{"compound": "rhombohedral LiScS2", "space_group": "R-3m", "method": "SCAN", "volume [Å³ per atom]": 17.9}
{"compound": "rhombohedral GeZrN2", "space_group": "R-3m", "method": "optB88-vdW", "bulk modulus [GPa]": 154}
{"compound": "ringwoodite (Mg2SiO4)", "method": "PBE", "density [g/cm³]": 3.463, "mean distance to the nearest neighbour [Å]": 1.796, "lattice constant a [Å]": 8.142, "mean distance from the Si site to its 4 nearest neighbours [Å]": 1.681, "experiment": "density 3.55 g/cm³ (ringwoodite (γ, spinel)), a = 8.065 Å (γ, spinel type (ringwoodite), single crystal)"}
{"compound": "Sn2Si2CGe3", "space_group": "Cmm2", "method": "SevenNet-l3i5 (machine-learned potential)", "remark": "without LO-TO splitting", "top optical phonon [cm⁻¹]": 729}